Calculated properties

compound; symmetry; functional; result
ordered Ba0.8Sr0.2SnO3; P4/mmm; r2SCAN; "basal-plane hole effective mass 1.9 m_0; hole effective mass along the c axis 7.4 m_0"
AgInSe4Sn; I-4; r²SCAN+rVV10; "basal-plane hole effective mass 0.76 m_0; hole effective mass along the c axis 0.89 m_0"
BrF2Gd; R-3m; r²SCAN+rVV10; basal-plane hole effective mass 1.5 m_0
In2PoS4; I4/m; r²SCAN+rVV10; "basal-plane hole effective mass 1.9 m_0; hole effective mass along the c axis 2.0 m_0"
Ni3S4Tl2; Fmmm; r2SCAN; "hole effective mass along the b axis 2.0 m_0; hole effective mass along the a axis 2.1 m_0"
NiO9P2W; Pnma; r²SCAN+U; "hole effective mass along the b axis 2.0 m_0; hole effective mass along the a axis 13 m_0; hole effective mass along the c axis 42 m_0"
C10H14Cl4; P21; r²SCAN+rVV10; "hole effective mass along the a axis 15 m_0; hole effective mass along the b axis 45 m_0"
F7Na3Ti; Cm; r2SCAN; "hole effective mass along the b axis 6.7 m_0; hole mass 16° off the bc-plane normal 7.2 m_0; m* of holes at 16° from the c-axis 13 m_0"